{"formula": "monoclinic Ag2MgGeO4", "sg": "Pc", "case": "(10-1) surface plane", "xc": "DFT-r2SCAN", "remark": "may be polar", "E_surf [J m-2]": 0.91}
{"formula": "tetragonal KSrTa2O6", "sg": "P4/mmm", "case": "(101) surface plane", "xc": "r2SCAN+rVV10", "work function [eV]": 2.47}